Simulation summary

DFT (PBEsol) run on ordered W0.5Mo0.5Si2 (100) in C2/m, 7.9 Å film finished: mean density of states in a window of roughly ±0.2 eV centred on E_F = 0.571 states/eV per atom
DFT (PBEsol) run on copper antimony disulfide (100) in Pmn21, 5.8 Å film (remark: doubtful) finished: mean density of states in a window of roughly ±0.2 eV centred on E_F = 0.238 states/eV per atom
optB88-vdW run on PtCuAl4 (11-20) in R-3m, 8.2 Å film finished: mean density of states in a window of roughly ±0.2 eV centred on E_F = 0.407 states/eV per atom
r2SCAN meta-GGA run on indium (111) in Im-3m, 6.6 Å film (remark: doubtful) finished: mean density of states in a window of roughly ±0.2 eV centred on E_F = 0.527 states/eV per atom
WC run on PtPdSi2 in Pmc21, (010) surface, 18.0 Å film finished: mean density of states in a window of roughly ±0.2 eV centred on E_F = 0.434 states/eV per atom
DFT (PBEsol) run on PtCu2 in I4/mmm finished: mean density of states in a window of roughly ±0.2 eV centred on E_F = 0.367 states/eV per atom, avg. Fermi velocity v_F = 8.010 10⁵ m/s
rev-vdW-DF2 run on BaHfZn2 (110) in P4/mmm, 9.9 Å film finished: mean density of states in a window of roughly ±0.2 eV centred on E_F = 0.842 states/eV per atom
DFT (PBE) run on titanium monosilicide in Cmmm finished: mean density of states in a window of roughly ±0.2 eV centred on E_F = 0.598 states/eV per atom
DFT-LDA run on Pt3Se4Te2 in P3m1, ultrathin sheet, 1 layer (remark: doubtful) finished: mean density of states in a window of roughly ±0.2 eV centred on E_F = 0.248 states/eV per atom
WC run on ordered NiGe0.5Si0.5, (001)-oriented slab, about 12 Å thick (on the ordered crystal's own axes), with Sn for the outermost Ge finished: mean density of states in a window of roughly ±0.2 eV centred on E_F = 0.427 states/eV per atom
DFT (PBEsol) run on L12 Ni3Fe in Pm-3m finished: mean density of states in a window of roughly ±0.2 eV centred on E_F = 0.757 states/eV per atom, near-E_F spin polarization = -58.75 %, largest single-site spin moment (m_max) = 2.828 Bohr magnetons; vs experimental value: ordered moment = 2.97 μB (Cu3Au type (L1_2), for Fe, 298 K, neutron diffraction and magnetization)
DFT (PBE) run on B2 MgRh (remark: doubtful) finished: mean density of states in a window of roughly ±0.2 eV centred on E_F = 0.642 states/eV per atom